Calculated properties

## gamma-Nb4N3 in I4/mmm, dilute Hf solute
r2SCAN meta-GGA results
solution energy of Hf relative to its pure element: -1.64 eV
Hf solution enthalpy at saturation: 0.00 eV
relaxation volume of the Hf solute: 2.3 Å^3